[DFT (PBEsol)] interstitial B at the Σ5 (210)[001] symmetric tilt grain boundary in fluorite NiSi2, solute concentration at the boundary of 1 atom/1.30 nm² (remark: not checked against measurements): lowest segregation energy relative to an interstitial site in bulk NiSi2 (negative = favored) = -3.34 eV